compound, space group, method, cell volume per atom [Å^3/atom]
alpha-ThSi2-type LaSi2, I41/amd, PET-OMat-S (machine-learned potential), 21.7